Q: What does PET-OMAD-S (machine-learned potential) give for TiSiC2 (P63mc)?
A: The minimum optical phonon frequency ω_min at the Γ point (imaginary modes negative) is 51.31 cm-1.

Q: What does MACE-MPA-0 (machine-learned potential) give for Fe2Pt2Ni3 (I4/mmm)?
A: The minimum optical phonon frequency ω_min at the Γ point (imaginary modes negative) is 57.65 cm-1.

Q: What does PBE+D3 give for a sheet of GeC (+0.8% uniaxial strain along a shortest lattice vector)?
A: The minimum optical phonon frequency ω_min at the Γ point (imaginary modes negative) is 298.3 cm-1.

Q: What does PET-MAD-S 1.6 (machine-learned potential) give for K2NCl (P-6m2)?
A: The minimum optical phonon frequency ω_min at the Γ point (imaginary modes negative) is 48.20 cm-1.

Q: What does PET-MAD-S 1.6 (machine-learned potential) give for CuAl3 (Pm-3m)?
A: The minimum optical phonon frequency ω_min at the Γ point (imaginary modes negative) is 114.4 cm-1.

Q: What does PET-OMat-S (machine-learned potential) give for Ca2MgPdHg (Imm2)?
A: The minimum optical phonon frequency ω_min at the Γ point (imaginary modes negative) is 56.93 cm-1.

Q: What does DFT (PBE) give for Cd2TeS (P-4m2)?
A: The minimum optical phonon frequency ω_min at the Γ point (imaginary modes negative) is 43.98 cm-1.

Task: estimate the DFT (PBEsol) result for CdI2-type PdTe2.
Answer: minimum optical phonon frequency ω_min at the Γ point (imaginary modes negative) 81.04 cm-1

Task: estimate the MACE-MPA-0 (machine-learned potential) result for delafossite AgInO2.
Answer: minimum optical phonon frequency ω_min at the Γ point (imaginary modes negative) 74.25 cm-1

Q: What does PET-MAD-S 1.6 (machine-learned potential) give for a sheet of GaSe (+0.8% biaxial strain in its plane)?
A: The minimum optical phonon frequency ω_min at the Γ point (imaginary modes negative) is 53.21 cm-1.

Q: What does SevenNet-0 (machine-learned potential) give for CaSe3 (Pmm2)?
A: The minimum optical phonon frequency ω_min at the Γ point (imaginary modes negative) is -119.1 cm-1.

Q: What does DFT (PBE) give for a free-standing 2D crystal of Sc2Se2Te?
A: The minimum optical phonon frequency ω_min at the Γ point (imaginary modes negative) is 51.80 cm-1.

Task: estimate the r2SCAN+rVV10 result for Hf2ZrSe6 (P-31m) (at 3 GPa).
Answer: minimum optical phonon frequency ω_min at the Γ point (imaginary modes negative) 61.89 cm-1

Q: What does SevenNet-0 (machine-learned potential) give for TaWCN (P3m1)?
A: The minimum optical phonon frequency ω_min at the Γ point (imaginary modes negative) is 38.35 cm-1.

Q: What does PET-OMat-S (machine-learned potential) give for zinc-blende AlP (F-43m) (-1.5% uniaxial strain along [110])?
A: The minimum optical phonon frequency ω_min at the Γ point (imaginary modes negative) is 428.2 cm-1.

Q: What does DFT (PBE) give for GaAl2PAs2 (P3m1)?
A: The minimum optical phonon frequency ω_min at the Γ point (imaginary modes negative) is 67.60 cm-1.

Q: What does PET-OMat-S (machine-learned potential) give for NiGeSTe (R3m)?
A: The minimum optical phonon frequency ω_min at the Γ point (imaginary modes negative) is 69.97 cm-1.

Task: estimate the revPBE result for hcp Ni (P63/mmc).
Answer: minimum optical phonon frequency ω_min at the Γ point (imaginary modes negative) 115.3 cm-1

Q: What does MACE-MPA-0 (machine-learned potential) give for calcite-type CoCO3 (on the lattice of MnCO3)?
A: The minimum optical phonon frequency ω_min at the Γ point (imaginary modes negative) is 84.65 cm-1.

Q: What does rVV10 give for SnSO4 (Pnma) (at 9 GPa)?
A: The minimum optical phonon frequency ω_min at the Γ point (imaginary modes negative) is 39.11 cm-1.

Q: What does DFT-LDA give for ZrGeTe (P4/nmm)?
A: The minimum optical phonon frequency ω_min at the Γ point (imaginary modes negative) is 90.55 cm-1.

Q: What does DFT (PBEsol) give for L12 NiPd3?
A: The minimum optical phonon frequency ω_min at the Γ point (imaginary modes negative) is 155.7 cm-1.

Q: What does PET-OMAD-S (machine-learned potential) give for Ta2NbSbO10 (Pm)?
A: The minimum optical phonon frequency ω_min at the Γ point (imaginary modes negative) is -36.33 cm-1.

Q: What does GFN1-xTB (tight binding) give for In5P3As2 (I-4m2)?
A: The minimum optical phonon frequency ω_min at the Γ point (imaginary modes negative) is 30.35 cm-1.

Task: estimate the DFT-LDA result for TiMo (Cmmm) (+1% uniaxial strain along [001]).
Answer: minimum optical phonon frequency ω_min at the Γ point (imaginary modes negative) 183.1 cm-1

Q: What does PET-MAD-S 1.6 (machine-learned potential) give for InAl2P2N (P3m1)?
A: The minimum optical phonon frequency ω_min at the Γ point (imaginary modes negative) is 71.54 cm-1.

Q: What does GFN1-xTB (tight binding) give for Ga3PAs2 (P3m1) (+0.5% biaxial strain in the (0001) plane)?
A: The minimum optical phonon frequency ω_min at the Γ point (imaginary modes negative) is 46.66 cm-1.

Q: What does PET-OMat-S (machine-learned potential) give for LaHg2 (P6/mmm) (-2% biaxial strain in the (0001) plane)?
A: The minimum optical phonon frequency ω_min at the Γ point (imaginary modes negative) is 33.05 cm-1.

Q: What does DFT (PBE) give for B2 VRu (-1% biaxial strain in the (001) plane)?
A: The minimum optical phonon frequency ω_min at the Γ point (imaginary modes negative) is 65.09 cm-1.

Q: What does DFT (PBEsol) give for rhombohedral Sb (R-3m)?
A: The minimum optical phonon frequency ω_min at the Γ point (imaginary modes negative) is 92.73 cm-1.

Q: What does SevenNet-l3i5+D3(BJ) (machine-learned potential) give for KNbCl6 (F-43m) (+1.6% biaxial strain in the (001) plane)?
A: The minimum optical phonon frequency ω_min at the Γ point (imaginary modes negative) is -28.97 cm-1.

Task: estimate the PBEsol+D3 result for In4TeSe2S (P3m1).
Answer: minimum optical phonon frequency ω_min at the Γ point (imaginary modes negative) 20.43 cm-1